Computed values

r2SCAN with HSE06 band edges predicts that a substitutional Sb impurity at the Ge site in Ge(SO$_3$)$_2$ (P2$_1$/c) has a 0–0 transition energy for hole capture starting from charge state -1 of 2.87 eV, a Franck–Condon shift for hole capture at charge -1 of 1.47 eV, a mean phonon energy of the q → q + 1 hole-capture transition with q = -1 of 58 meV, a lower bound to the Huang-Rhys S factor for hole capture at a centre in charge state -1 of 25.4, a classical barrier for nonradiative hole capture in charge state -1 of 0.33 eV and a vertical emission energy for radiative hole capture by the -1 state of 1.40 eV.

r2SCAN+U gives the (01-12) facet of CrMoF$_6$ (R-3) (F-terminated, with 2 F beneath) a γ$_{surf}$ of 1.0 J/m².

r2SCAN meta-GGA predicts that zinc dissolved at low concentration in L12 Mn$_3$Ir (Pm-3m) (remark: it replaces Mn; with a chemical potential of -0.23 eV for the replaced atom) has an enthalpy of solution from the pure element of -0.19 eV.

r2SCAN with HSE06 band edges predicts that S vacancy in SrSc2S4 (Pnma) (site 4c at 0.38 0.25 0.53, in the growth that favours it most) (remark: further charges may be stable) has a defect formation energy at the valence band maximum (q = +2) of -2.01 eV, a defect formation energy at the valence band maximum (q = +1) of 0.20 eV and a defect formation energy at the valence band maximum (q = 0) of 2.50 eV.

HSE06 hybrid DFT predicts that a substitutional Zn impurity at the Al site adjacent to a substitutional C impurity at the N site in w-AlN (remark: C_N–Zn_Al(+3) has rearranged away from the named sites) has a (3+/0) defect level above the top of the valence band of 1.07 eV and a (3+/0) defect level below the bottom of the conduction band of 4.53 eV.

r2SCAN meta-GGA predicts that the (11-20) facet of Hf$_2$Fe$_{12}$P$_7$ (P-6) (P-terminated, with Fe beneath and, on the other side, Fe-terminated, with Fe$_2$P beneath) has an average surface energy of the two slab faces of 2.11 J/m² and a mean direction-averaged surface stress (tensile positive) of -0.3 N/m.

r2SCAN meta-GGA predicts that the (10-11) facet of huntite-type YSc$_3$(BO$_3$)$_4$ (terminated by 2 O, with Sc beneath, from the bulk band edges) has an IP of 7.3 eV.

r2SCAN with HSE06 band edges gives a Bi-on-Dy antisite in DyBi$_2$O$_4$I (P4/mmm) (remark: further charges may be stable) a 300 K emission peak width (FWHM) for capture of a CBM electron by the +1 charge state of 0.51 eV.